Simulation summary

At the ωB97M-V/SMD//B3LYP-D4 with no outer waters level, aqueous [Ru(C4H13N3)(H2O)3]³⁺ (octahedral, doublet, ligand bound by 3 amine N; ligand, in any protonation state: diethylenetriamine) shows a lowest Wiberg bond order from Ru to the ligand's amine N of 0.50, a highest Wiberg bond order from Ru to the ligand's amine N of 0.51 and a Wiberg bond index for Ru–O(aqua) of 0.30.